Calculated properties

| Compound | Case | Theory | Remark | Binding energy of occupied level 37 (counted from the highest, with levels of like energy grouped) [eV] | Binding energy of occupied level 38 (counted from the highest, with levels of like energy grouped) [eV] | Binding energy of occupied level 39 (counted from the highest, with levels of like energy grouped) [eV] | Binding energy of occupied level 40 (counted from the highest, with levels of like energy grouped) [eV] | Binding energy of occupied level 41 (counted from the highest, with levels of like energy grouped) [eV] | Binding energy of occupied level 42 (counted from the highest, with levels of like energy grouped) [eV] |
|---|---|---|---|---|---|---|---|---|---|
| gaseous Rh(hfac)(cod) | name: (1,5-cyclooctadiene)(hexafluoroacetylacetonato)rhodium | G0W0@ωB97X-D3(BJ)//ωB97X-D3(BJ) | not checked against measurements | 21.8 | 21.9 | 22.5 | 23.6 | 24.4 | 24.7 |